First-principles data

According to DFT-r2SCAN, the orthorhombic Li₅PS₄Cl₂(111) surface [Amm2] has a surface energy of 0.32 J/m².

According to DFT-r2SCAN, the (100) surface of Mo2O3 [P4/mbm] has a surface energy of 0.68 J/m².

According to DFT-r2SCAN, the (211) surface of Rb3K(BF4)4 [Pm] has a surface energy of 0.19 J/m².

At the r²SCAN+rVV10 level, the (102) surface plane of tetragonal zinc gallium aluminum selenide (ZnGaAlSe₄) [I4̄] shows a surface energy of 0.71 J/m².

According to DFT-r2SCAN, the (141) surface plane of orthorhombic sodium iron arsenide (Na₃FeAs₂) [Ibam] has a surface energy of 0.51 J/m².

According to DFT-r2SCAN, the orthorhombic ordered Rb₀.₂₅K₀.₅Li₀.₂₅Ge₀.₇₅Si₀.₂₅(101) surface [Pmn2₁] has a surface energy of 0.25 J/m².

At the DFT-r2SCAN level, the monoclinic NbTiMgTlNaTe₅(001) surface [Pm] shows a surface energy of 0.19 J/m².

According to r²SCAN+rVV10, the (110) surface of Cs4SiTe4 [P-43m] has a surface energy of 0.16 J/m².

According to r²SCAN+U, the (101̄1) surface plane of rhombohedral lead iron oxide (Pb₃Fe₄O₉) [R3̄] has a surface energy of 0.67 J/m².

According to DFT-r2SCAN, the rhombohedral intermetallic Mn₃Fe(101̄7) surface [R3̄m] has a surface energy of 1.81 J/m².

According to DFT-r2SCAN, the trigonal intermetallic VCrAl(011̄2) surface [P3m1] has a surface energy of 1.98 J/m².

According to r²SCAN+rVV10, the (103) surface plane of tetragonal zinc indium gallium sulfide (ZnInGaS₄) [I4̄] has a surface energy of 0.80 J/m².

At the DFT-r2SCAN level, the cubic intermetallic Hf₂IrCu(331) surface [Fm3̄m] shows a surface energy of 1.87 J/m².

According to DFT-r2SCAN, the tetragonal intermetallic Ni₄PdPt(100) surface [P4/mmm] has a surface energy of 2.18 J/m².

At the r²SCAN+rVV10 level, the tetragonal intermetallic Y₂Rh₃AuHg₂(001) surface [P4̄m2] shows a surface energy of 1.56 J/m².

According to DFT-r2SCAN, the (112) surface of TaNb7Mn16Sn8 [I4mm] has a surface energy of 1.39 J/m².

At the DFT-r2SCAN level, the tetragonal intermetallic Mn₂CuZn(102) surface [P4mm] shows a surface energy of 1.57 J/m².

According to DFT-r2SCAN, the CsCl-type FeSi(221) surface (no spin) has a surface energy of 2.39 J/m².

At the r²SCAN+rVV10 level, the hexagonal Si₂N₃H(101̄0) surface [P6₃/m] shows a surface energy of 2.15 J/m².

According to r²SCAN+rVV10, the (01-15) surface of Th4AuAs3 [R-3m] has a surface energy of 1.27 J/m².

At the r²SCAN+rVV10 level, the trigonal Cd₃SeS₂(101̄2) surface [P3̄m1] shows a surface energy of 0.81 J/m².

According to r²SCAN+U+rVV10, the (100) surface of CuGaO2 [Pna21] has a surface energy of 1.28 J/m².

According to DFT-r2SCAN, the (01-13) surface of La5GdO8 [P3m1] (remark: may be polar) has a surface energy of 0.72 J/m².

According to DFT-r2SCAN, the (101̄3) surface plane of hexagonal barium manganese oxide (BaMnO₃) [P6̄m2] has a surface energy of 1.16 J/m².

According to r²SCAN+rVV10, the (101) surface plane of tetragonal calcium promethium thallium nitride (CaPm₂TlN) [P4/mmm] has a surface energy of 1.30 J/m².

At the DFT-r2SCAN level, the (101) surface of Mn2IrPtAlSi [P21/m] (remark: perhaps lowered by a distortion) shows a surface energy of 1.61 J/m².

At the DFT-r2SCAN level, the hexagonal Zr₅C₄Sb(0001) surface [P6₃/mmc] (another cut) shows a surface energy of 1.49 J/m².

According to DFT-r2SCAN, the (100) surface of PbPdSe [P213] has a surface energy of 0.57 J/m².

According to DFT-r2SCAN, the (310) surface of VW [Pm-3m] has a surface energy of 3.49 J/m².

At the DFT-r2SCAN level, the B2 AlCo(211) surface shows a surface energy of 2.72 J/m².

At the DFT-r2SCAN level, the (201) surface of K2TlBi2F10 [P4/m] shows a surface energy of 0.31 J/m².

According to DFT-r2SCAN, the (111) surface plane of triclinic thallium tungsten oxide (Tl₂W₂O₇) [P1̄] (remark: perhaps lowered by a distortion) has a surface energy of 0.26 J/m².